Calculated properties

Within r²SCAN+rVV10//rev-vdW-DF2, N2H4 on Mo(110) with 5.3 preadsorbed Cl atoms per nm² (1.12 nm² cell) (remark: the same calculation in rev-vdW-DF2 missed its lab check on clean surfaces) is found to have a change in adsorption energy from the clean surface (positive if weaker) of 0.28 eV.

Within RPBE//rev-vdW-DF2, SiH2I2/NiSi(111) (Ni/Si termination, acac precoverage 1.9 × 10¹⁴ cm⁻²) (1.54 nm² cell, acac: acetylacetonate) (remark: the same calculation in rev-vdW-DF2 missed its lab check on clean surfaces; an adsorbed state may be short-lived; the clean surface's cell may differ in width; it binds differently on the clean surface) is found to have a change in adsorption energy from the clean surface (positive if weaker) of 0.20 eV.

Within rev-vdW-DF2, O2 on Me-amd-precovered Ru(10-15) (2.4 Me-amd/nm²) (1.69 nm² cell, Me-amd: N,N'-dimethylacetamidinate) (remark: this method missed its lab check on clean surfaces; an adsorbed state may be short-lived; it may split as it lands; the clean surface's cell may differ in width) is found to have a change in adsorption energy from the clean surface (positive if weaker) of 0.37 eV.

Within r²SCAN+rVV10//rev-vdW-DF2, CH2OH* on Rh(111) at an EtCp precoverage of 1.9 nm⁻² (1.57 nm² cell) (remark: the same calculation in rev-vdW-DF2 missed its lab check on clean surfaces; the slab's lower magnetic state isn't used; the clean surface's cell may differ in width) is found to have a change in adsorption energy from the clean surface (positive if weaker) of 0.15 eV.

SiI2 on Ni-terminated δ-Ni2Si(100) (b < a < c setting) with 13.4 Si nm⁻² preadsorbed (1.05 nm² cell) was studied in r²SCAN+rVV10//rev-vdW-DF2 (remark: the same calculation in rev-vdW-DF2 missed its lab check on clean surfaces; the surface itself rearranges; a bond is so stretched that an adsorbate may be little more than its pieces; the clean surface was searched harder than the layer), where its change in adsorption energy from the clean surface (positive if weaker) equals 1.28 eV.

Within optB88-vdW//rev-vdW-DF2, Co(acac)3 adsorbed on Si-terminated CoSi2(111) precovered with 4.0 CH3 per nm² (1.49 nm² cell, acac: acetylacetonate) (remark: the same calculation in rev-vdW-DF2 missed its lab check on clean surfaces; it binds differently on the clean surface) is found to have a change in adsorption energy from the clean surface (positive if weaker) of 0.01 eV.

MoO2Cl2 adsorbed on Si-terminated tetragonal MoSi2(112) precovered with 5.6 I per nm² (1.24 nm² cell) was studied in optB88-vdW//rev-vdW-DF2 (remark: the same calculation in rev-vdW-DF2 missed its lab check on clean surfaces; the surface itself rearranges; the layer rearranges into a higher form than its reference, and a lower one may exist; an adsorbed state may be short-lived; the search may have missed a lower arrangement of the layer), where its change in adsorption energy from the clean surface (positive if weaker) equals 1.37 eV.

Within RPBE//rev-vdW-DF2, Cu(hfac)(cod) adsorbed on Al-terminated θ-CuAl2(001) precovered with 13.7 H per nm² (1.83 nm² cell, cod: 1,5-cyclooctadiene, hfac: hexafluoroacetylacetonate) (remark: the same calculation in rev-vdW-DF2 missed its lab check on clean surfaces; the surface itself rearranges; the layer rearranges into a higher form than its reference, and a lower one may exist; an adsorbed state may be short-lived; it may split as it lands; a bond is so stretched that an adsorbate may be little more than its pieces; may include a further rebuilding of the surface; it binds differently on the clean surface) is found to have a change in adsorption energy from the clean surface (positive if weaker) of 0.29 eV.

Si3H8* on Si-terminated C54-TiSi2(111) with 3.7 preadsorbed N(CH3)2* per nm² (1.36 nm² cell) was studied in optB88-vdW//rev-vdW-DF2 (remark: the same calculation in rev-vdW-DF2 missed its lab check on clean surfaces; an adsorbed state may be short-lived; it may split as it lands; it binds differently on the clean surface), where its change in adsorption energy from the clean surface (positive if weaker) equals 0.12 eV.

SiHI2 adsorbed on Si-terminated Mo3Si(110) precovered with 14.8 F per nm² (1.35 nm² cell) was studied in rev-vdW-DF2 (remark: this method missed its lab check on clean surfaces; the surface itself rearranges; the layer rearranges into a higher form than its reference, and a lower one may exist; an adsorbed state may be short-lived; the layer has a lower arrangement that the search missed; may include a further rebuilding of the surface), where its change in adsorption energy from the clean surface (positive if weaker) equals 1.88 eV.

Within RPBE//rev-vdW-DF2, HCOO on Ir(111) precovered with C5HF6O2 (hfac) at 1.9 per nm² (1.61 nm² cell, hfac: hexafluoroacetylacetonate) (remark: the same calculation in rev-vdW-DF2 missed its lab check on clean surfaces; the clean surface's cell may differ in width) is found to have a change in adsorption energy from the clean surface (positive if weaker) of 0.28 eV.

Within r²SCAN+rVV10//rev-vdW-DF2, adsorbed SiI3 on CoSi(100) (mixed Co/Si termination, O precoverage 7.7 nm⁻²) (1.17 nm² cell) (remark: the same calculation in rev-vdW-DF2 missed its lab check on clean surfaces; the surface itself rearranges; the energy of spin polarization is rev-vdW-DF2's; the layer rearranges into a lower form than its reference; an adsorbed state may be short-lived; the layer has a lower arrangement that the search missed; the slab's lower magnetic state isn't used) is found to have a change in adsorption energy from the clean surface (positive if weaker) of 0.28 eV.